DFT results

Formula; Case; Method; Remark; Adsorption energy prior to reaction, negative for binding [eV]; ΔE_rxn from the separated reactants to the separated products [eV]; E(adsorbed products) − E(separated reactants), before desorption [eV]; Energy cost of desorbing the gaseous product from the surface [eV]
Si(111)-H surface; "reaction SiH4(g) + H* → SiH3* + H2(g) (exchange with a surface group; the molecule's Si atom gives one of its own H atoms to the leaving group, and takes the surface's) at a surface Si atom, 1.15 nm² cell"; ωB97M-V//r2SCAN+rVV10 with a CCSD(T) cluster correction; not checked against measurements; -0.17; -0.17; -0.21; 0.04